Task: estimate the HSE06 result for a barium–niobium defect pair (Ba_Hf–Nb_Hf) in monoclinic hafnia in P2_1/c (charge -2, spin 1/2, about C1 symmetry, nucleus: Hf with 7 O at 2.05 to 2.25 Å, 3.49 Å from the atom with the most spin) (remark: hardly checked against measurements for such a metal; the isotropic part lacks core polarization).
Answer: isotropic component of the ¹⁷⁷Hf hyperfine tensor 7.29 MHz and dipolar ¹⁷⁷Hf hyperfine coupling constant T (A∥ = a_iso + 2T) 0.30 MHz